Q: What does DFT-PBEsol give for tetragonal NiCuAl₂ (No. 123) ((001)-plane biaxial strain: +2%, cell clamped out of plane)?
A: The average DOS within approximately ±0.2 eV of the Fermi level is 0.256 states/eV per atom.

Task: estimate the DFT-PBEsol result for hexagonal CoRh (No. 187).
Answer: average DOS within approximately ±0.2 eV of the Fermi level 1.170 states/eV per atom, Fermi velocity averaged over the Fermi surface 3.426 10⁵ m/s, spin polarization around the Fermi energy -13.13 % and largest atomic spin magnetic moment 1.925 μB

Task: estimate the TPSS result for SnSi4C3Ge2 (R3m).
Answer: average DOS within approximately ±0.2 eV of the Fermi level 0.192 states/eV per atom

Q: What does DFT (r2SCAN) give for AgIn2 (I4/mmm) (at 1 GPa)?
A: The average DOS within approximately ±0.2 eV of the Fermi level is 0.405 states/eV per atom and the Fermi velocity averaged over the Fermi surface is 12.05 10⁵ m/s.

Q: What does DFT-PBEsol give for NbTeF2 (P4/mmm) (+1.2% biaxial strain in the (001) plane)?
A: The average DOS within approximately ±0.2 eV of the Fermi level is 0.587 states/eV per atom, the Fermi velocity averaged over the Fermi surface is 4.521 10⁵ m/s, the strain energy per atom is 4.186 meV/atom and the mean in-plane normal stress in the tension-positive convention is 2.690 GPa.

Q: What does DFT-PBE give for Fe3AlB (Pm-3m) (on the lattice of Ti3AlB)?
A: The average DOS within approximately ±0.2 eV of the Fermi level is 1.393 states/eV per atom, the spin polarization around the Fermi energy is -74.67 % and the largest atomic spin magnetic moment is 2.497 μB.

Q: What does DFT (r2SCAN) give for orthorhombic Hf₃ZrTiN₅ (No. 44) (biaxial ε_∥ = +0.75%, (001) plane)?
A: The average DOS within approximately ±0.2 eV of the Fermi level is 0.330 states/eV per atom, the strain energy per atom is 2.067 meV/atom and the mean in-plane normal stress in the tension-positive convention is 4.024 GPa.

Q: What does DFT-PBEsol give for monoclinic CrMnB₈ (No. 12) (biaxial ε_∥ = +1%, (001) plane)?
A: The average DOS within approximately ±0.2 eV of the Fermi level is 0.184 states/eV per atom, the spin polarization around the Fermi energy is 31.08 %, the largest atomic spin magnetic moment is 0.553 μB, the strain energy per atom is 2.460 meV/atom and the mean in-plane normal stress in the tension-positive convention is 5.851 GPa.

Q: What does DFT-PBE give for Sc3FeC4 (Immm)?
A: The average DOS within approximately ±0.2 eV of the Fermi level is 0.377 states/eV per atom, the spin polarization around the Fermi energy is -5.37 % and the largest atomic spin magnetic moment is 0.675 μB.

Task: estimate the DFT (LDA) result for tetragonal InGaBi₂ (No. 123) (biaxial ε_∥ = +1.5%, (001) plane).
Answer: average DOS within approximately ±0.2 eV of the Fermi level 0.513 states/eV per atom, Fermi velocity averaged over the Fermi surface 9.654 10⁵ m/s, strain energy per atom 2.589 meV/atom and mean in-plane normal stress in the tension-positive convention 0.843 GPa

Q: What does DFT-PBEsol give for a sheet of FeBiSbTe₄?
A: The average DOS within approximately ±0.2 eV of the Fermi level is 0.783 states/eV per atom, the spin polarization around the Fermi energy is -52.21 % and the largest atomic spin magnetic moment is 3.059 μB.

Task: estimate the DFT-PBE result for rhombohedral Ni₃Cu₃Al₂ (No. 166).
Answer: average DOS within approximately ±0.2 eV of the Fermi level 0.508 states/eV per atom

Q: What does DFT-PBEsol give for cubic ZnLi (No. 221)?
A: The average DOS within approximately ±0.2 eV of the Fermi level is 0.305 states/eV per atom, the Fermi velocity averaged over the Fermi surface is 10.55 10⁵ m/s, the Hill shear modulus is 19.86 GPa, the Young's modulus (Voigt–Reuss–Hill average) is 51.24 GPa, the elastic stiffness c11 is 45.08 GPa and the elastic stiffness c12 is 38.50 GPa.

Task: estimate the r²SCAN+SOC result for monoclinic CSiGe (No. 8).
Answer: average DOS within approximately ±0.2 eV of the Fermi level 0.138 states/eV per atom

Q: What does DFT-PBEsol give for monoclinic ZrGeSi (No. 15) (ε = -3.6% along [001], all other strain components zero)?
A: The average DOS within approximately ±0.2 eV of the Fermi level is 0.309 states/eV per atom, the strain energy per atom is 24.32 meV/atom and the uniaxial stress σ (positive in tension) is -13.06 GPa.

Task: estimate the DFT-PBEsol result for orthorhombic AlBNAs (No. 25) (under 12 GPa pressure).
Answer: average DOS within approximately ±0.2 eV of the Fermi level 0.180 states/eV per atom and Fermi velocity averaged over the Fermi surface 8.649 10⁵ m/s